Computed values

With r²SCAN, we obtain for the recoil ejection of F from the surface of initially bare diamond(100), with symmetric dimers (2×1), then modified (added F: 7.9 per nm²) (topmost F, bonded to 1 surface C atom, initial velocity along the outward normal, 1.01 nm² supercell, T = 0 K) a length of its F-C bond to the surface (before the kick) of 1.37 Å and a Bader charge of the kicked F (before the kick) of -0.65 e.